* a shorted capacitor of tetragonal (P4mm) BaTiO3 (001) between SrO-ended SrRuO3(001) electrodes, 17 cation planes thick, ending in TiO2, at -2% biaxial strain, cubic perovskite SrRuO3 strained to fit the film, abrupt single-domain model: r2SCAN+rVV10 (remark: not checked against measurements; a band edge is near the Fermi level in r2SCAN+rVV10, so carriers may spill into the film) out-of-plane zero-field polarization of the structure in the film's middle 34.9 μC/cm²
* a shorted capacitor of tetragonal (P4mm) KNbO3 (001) between Pd(001) electrodes, 16 cation planes thick, ending in NbO2 below and KO above, fcc Pd strained to fit the film, abrupt single-domain model, polarized toward the top interface: r2SCAN+rVV10 (remark: not checked against measurements; carriers spilled into the film in r2SCAN+rVV10, so barriers and fields reflect a pinned band edge, not the interface) out-of-plane zero-field polarization of the structure in the film's middle 41.2 μC/cm², electric displacement field in the film's middle 42.0 μC/cm²
* shorted metal-ferroelectric-metal structure of Pca2_1 Hf0.5Zr0.5O2(001) with Mo(110) as top and bottom electrodes, 8 cation planes thick, ordered alloy, bcc Mo strained to fit the film, abrupt single-domain model, polarization counted from cubic fluorite, with 1/2 O added and 1/2 H added for each outermost cation at its top interface, polarized away from the top interface: r2SCAN+rVV10 (remark: not checked against measurements) out-of-plane zero-field polarization of the structure in the film's middle (counted from cubic fluorite) 52.2 μC/cm², electric displacement field in the film's middle 51.2 μC/cm², out-of-plane strain in the film's middle (relative to the bulk at the same in-plane lattice) 0.0 %, mean out-of-plane polar cation-anion offset in the bulk 0.29 Å
* a shorted capacitor of polar (Pca21) Hf0.5Zr0.5O2 (111) between Rh(111) electrodes, 4 cation planes thick, ordered alloy, fcc Rh strained to fit the film, abrupt single-domain model, polarization counted from cubic fluorite: r2SCAN+rVV10 (remark: not checked against measurements; rough, as the film has no bulk-like middle) out-of-plane zero-field polarization of the structure in the film's middle (counted from cubic fluorite) 34.0 μC/cm², out-of-plane strain in the film's middle (relative to the bulk at the same in-plane lattice) 0.2 %
* ferroelectric orthorhombic (Pca2_1) Hf0.5Zr0.5O2(001) sandwiched between TiN(110) electrodes under short-circuit conditions, 8 cation planes thick, ordered alloy, rock-salt TiN strained to fit the film, abrupt single-domain model, polarization counted from cubic fluorite: r2SCAN+rVV10 (remark: not checked against measurements) out-of-plane zero-field polarization of the structure in the film's middle (counted from cubic fluorite) 40.0 μC/cm², electric displacement field in the film's middle 37.1 μC/cm², out-of-plane strain in the film's middle (relative to the bulk at the same in-plane lattice) 0.5 %, mean out-of-plane polar cation-anion offset in the bulk 0.29 Å
* shorted metal-ferroelectric-metal structure of Pca2_1 ZrO2(111) with Mo-terminated MoN(0001) as top and bottom electrodes, 6 cation planes thick, NiAs-type MoN strained to fit the film, abrupt single-domain model, polarization counted from cubic fluorite: r2SCAN+rVV10 (remark: not checked against measurements; the film became distorted at an interface) out-of-plane zero-field polarization of the structure in the film's middle (counted from cubic fluorite) 28.4 μC/cm², electric displacement field in the film's middle 27.7 μC/cm², out-of-plane strain in the film's middle (relative to the bulk at the same in-plane lattice) 0.1 %, mean out-of-plane polar cation-anion offset in the bulk 0.17 Å
* short-circuited NbN(110)/wurtzite AlN(0001)/NbN(110) capacitor, 8 cation planes thick, rock-salt NbN strained to fit the film, abrupt single-domain model: r2SCAN+rVV10 (remark: not checked against measurements) out-of-plane zero-field polarization of the structure in the film's middle (counted from the layered hexagonal structure) 132.9 μC/cm², electric displacement field in the film's middle 131.2 μC/cm², out-of-plane strain in the film's middle (relative to the bulk at the same in-plane lattice) -0.2 %, mean out-of-plane polar cation-anion offset in the bulk 0.59 Å
* a shorted capacitor of wurtzite Al0.67Sc0.33N (0001) between Pt(111) electrodes, 8 cation planes thick, ordered alloy with zigzag chains of the rarer cation, fcc Pt strained to fit the film, abrupt single-domain model, with 1/3 H added for each outermost cation at its top interface, polarized toward the top interface: r2SCAN+rVV10 (remark: not checked against measurements) out-of-plane zero-field polarization of the structure in the film's middle (counted from the layered hexagonal structure) 107.7 μC/cm², electric displacement field in the film's middle 108.5 μC/cm², out-of-plane strain in the film's middle (relative to the bulk at the same in-plane lattice) 0.2 %, mean out-of-plane polar cation-anion offset in the bulk 0.50 Å
* MFM capacitor at 0 V (ferroelectric: tetragonal P4mm KNbO3 (001), both electrodes: Al (001)), 16 cation planes thick, ending in NbO2 below and KO above, fcc Al strained to fit the film, abrupt single-domain model, polarized toward the top interface: r2SCAN+rVV10 (remark: not checked against measurements; an electrode reconstructed; carriers spilled into the film in r2SCAN+rVV10, so barriers and fields reflect a pinned band edge, not the interface) out-of-plane zero-field polarization of the structure in the film's middle 29.9 μC/cm²
* shorted metal-ferroelectric-metal structure of Pca2_1 HfO2(001) with N-terminated WN(0001) as top and bottom electrodes, 8 cation planes thick, NiAs-type WN strained to fit the film, abrupt single-domain model, polarization counted from cubic fluorite: r2SCAN+rVV10 (remark: not checked against measurements; the electrode is strained by up to 6.7%; an electrode reconstructed) out-of-plane zero-field polarization of the structure in the film's middle (counted from cubic fluorite) 84.9 μC/cm², electric displacement field in the film's middle 91.5 μC/cm², out-of-plane strain in the film's middle (relative to the bulk at the same in-plane lattice) -1.5 %
* a shorted capacitor of monoclinic (P21/c) ZrO2 (001) between Mo(110) electrodes, 8 cation planes thick, clamped to the polar phase's lattice, twofold axis a along the polar phase's long axis, bcc Mo strained to fit the film, abrupt single-domain model: r2SCAN+rVV10 (remark: not checked against measurements) out-of-plane zero-field polarization of the structure in the film's middle (counted from cubic fluorite) 0.5 μC/cm², electric displacement field in the film's middle 0.6 μC/cm², out-of-plane strain in the film's middle (relative to the bulk at the same in-plane lattice) 0.4 %
* a shorted capacitor of polar (Pca21) Hf0.5Zr0.5O2 (001) between W(110) electrodes, 8 cation planes thick, ordered alloy, bcc W strained to fit the film, abrupt single-domain model, polarization counted from cubic fluorite, with 1/6 O removed for each outermost cation at its top interface, polarized away from the top interface: r2SCAN+rVV10 (remark: not checked against measurements) out-of-plane zero-field polarization of the structure in the film's middle (counted from cubic fluorite) 59.3 μC/cm², electric displacement field in the film's middle 60.1 μC/cm², out-of-plane strain in the film's middle (relative to the bulk at the same in-plane lattice) -0.3 %, mean out-of-plane polar cation-anion offset in the bulk 0.29 Å